| crystal | space group | functional | Weiss constant θ [K] |
|---|---|---|---|
| CsCrP2O2Se5 | P1 | r²SCAN+rVV10 | 18 |
| Cs<sub>2</sub>MgNiCl<sub>6</sub> | P-3m1 | r²SCAN+U+rVV10 | -4.6 |
| Gd(NO<sub>3</sub>)(OH)<sub>2</sub> | P2<sub>1</sub> | r²SCAN+rVV10 | -4.8 |
| CoMnO<sub>4</sub> | P2/m | r²SCAN+U+rVV10 | 52 |